Computed values

r2SCAN run on Fe13Rh3 (P4/mmm), (210) surface finished: surface energy = 2.54 J/m^2